{"compound": "PtNiZn2", "system": "(110) film, about 9 Å thick ({101} on the underlying tetragonal axes), with Co for the outermost Ni", "method": "DFT-r2SCAN", "remark": "doubtful", "E_vac − EF [eV]": 4.80}
{"compound": "Ni", "space_group": "Fm-3m", "system": "(001) surface, 6.9 Å film", "lab value": "work function = 5.22 eV ((001) face)", "method": "DFT-PBE", "E_vac − EF [eV]": 4.93}
{"compound": "(010) C2SiW surface", "space_group": "No. 31", "system": "19.9-Å-thick slab", "method": "DFT-r2SCAN", "E_vac − EF [eV]": 4.73}
{"compound": "MoReS4", "space_group": "No. 6", "system": "two-dimensional structure, 2-layer", "method": "r2SCAN+SOC", "E_vac − EF [eV]": 4.59}
{"compound": "Mn2Sb", "space_group": "P4/nmm", "system": "(100) surface, 9.7 Å film", "method": "RPBE", "remark": "not the ground state", "E_vac − EF [eV]": 3.79}
{"compound": "(11-20) MoN2Nb surface", "space_group": "No. 156", "system": "5.8-Å-thick slab", "method": "DFT-r2SCAN", "E_vac − EF [eV]": 3.82}
{"compound": "δ′-NbN", "space_group": "P63/mmc", "system": "(11-20) surface, 8.9 Å film", "lab value": "NbN (phase not stated): work function = 3.92 eV", "method": "optB86b-vdW", "E_vac − EF [eV]": 4.12}
{"compound": "CdO", "system": "film, in (001) orientation,, approximately 12 Å thick", "method": "DFT-PBE", "remark": "doubtful", "E_vac − EF [eV]": 4.87}
{"compound": "(10-10) Al3Ni2Ti surface", "space_group": "No. 164", "system": "4.8-Å-thick slab", "method": "r2SCAN+rVV10", "E_vac − EF [eV]": 4.52}
{"compound": "(001) Al4Ni3 surface", "space_group": "No. 12", "system": "4.5-Å-thick slab", "method": "DFT-PBEsol", "E_vac − EF [eV]": 4.51}
{"compound": "(10-10) PbPt surface", "space_group": "No. 194", "system": "14.9-Å-thick slab", "method": "DFT-PBEsol", "E_vac − EF [eV]": 4.14}
{"compound": "(10-10) CdLa2PbPd4 surface", "space_group": "No. 164", "system": "4.0-Å-thick slab", "method": "DFT-PBEsol", "E_vac − EF [eV]": 3.35}
{"compound": "(11-20) CuZn surface", "space_group": "No. 166", "system": "6.6-Å-thick slab", "method": "PBE+D3", "E_vac − EF [eV]": 4.23}
{"compound": "(010) ordered NiGe0.5Si0.5 surface", "space_group": "No. 26", "system": "5.6-Å-thick slab", "method": "DFT-r2SCAN", "E_vac − EF [eV]": 4.39}
{"compound": "(010) B27-BTi surface", "system": "9.1-Å-thick slab", "method": "DFT-PBE", "E_vac − EF [eV]": 3.85}
{"compound": "trigonal Te", "space_group": "P3121", "system": "(10-11) surface, 14.8 Å film", "lab value": "Te (hexagonal, P3121): work function = 4.95 eV", "method": "DFT-PBEsol", "E_vac − EF [eV]": 5.22}
{"compound": "(100) Al4CuPt surface", "space_group": "No. 97", "system": "6.1-Å-thick slab", "method": "DFT-PBEsol", "E_vac − EF [eV]": 4.39}
{"compound": "Ti2Ni2GeSi", "space_group": "Pmn21", "system": "(100) surface, 3.7 Å film", "method": "optB88-vdW", "E_vac − EF [eV]": 4.33}
{"compound": "(0001) Ge2Ta surface", "space_group": "No. 180", "system": "11.3-Å-thick slab", "method": "optB88-vdW", "E_vac − EF [eV]": 4.51}
{"compound": "(001) SeTi surface", "space_group": "No. 62", "system": "12.3-Å-thick slab", "method": "DFT-PBEsol", "E_vac − EF [eV]": 4.03}
{"compound": "AsClTa", "space_group": "No. 160", "system": "two-dimensional structure, 1-layer", "method": "PBE+D3(BJ)", "remark": "doubtful", "E_vac − EF [eV]": 4.97}
{"compound": "β-Nb2N", "space_group": "P-31m", "system": "(10-10) surface, 18.2 Å film", "method": "DFT-r2SCAN", "E_vac − EF [eV]": 3.87}
{"compound": "(001) orthorhombic NiSiTi surface", "system": "3.5-Å-thick slab", "method": "DFT-PBE", "E_vac − EF [eV]": 3.85}
{"compound": "(100) AsFeLi surface", "space_group": "No. 129", "system": "3.8-Å-thick slab", "method": "DFT-PBE", "E_vac − EF [eV]": 4.14}